First-principles data

ωB97M-V/SMD//B3LYP-D4 predicts that the first transition state in the aqueous cleavage of the Si-Br bond of Si(SiH3)3-Br (a cluster model of silicon after a halogen's etch) by NH3 (3 further explicit waters, etchant at 1 mol/L, associative path; at this point: Si-N forms) has a Si-Br Wiberg bond order (bond to the leaving group) of 0.79, an intrinsic atomic orbital charge on the central Si of 0.13 e, an intrinsic atomic orbital charge on the leaving Br of -0.35 e and a Si-N Wiberg bond order (forming bond) of 0.05. ωB97M-V/SMD//B3LYP-D4 predicts that the first transition state in the aqueous cleavage of the Si-Br bond of SiH(SiH3)2-Br (a cluster model of silicon after a halogen's etch) by HF2⁻ (3 further explicit waters, etchant at 1 mol/L, associative path; at this point: Si-F forms and H transfer) has a Si-Br Wiberg bond order (bond to the leaving group) of 0.73, an intrinsic atomic orbital charge on the central Si of 0.39 e, an intrinsic atomic orbital charge on the leaving Br of -0.44 e and a Si-F Wiberg bond order (forming bond) of 0.12. ωB97M-V/SMD//B3LYP-D4 gives the intermediate in the aqueous cleavage of the Si-Br bond of SiH2(SiH3)-Br (a cluster model of silicon after a halogen's etch) by HF2⁻ (3 further explicit waters, etchant at 1 mol/L, associative path; at this point: adduct) a Si-Br Wiberg bond order (bond to the leaving group) of 0.25, an intrinsic atomic orbital charge on the central Si of 0.81 e, an intrinsic atomic orbital charge on the leaving Br of -0.73 e and a Si-F Wiberg bond order (new bond) of 0.49.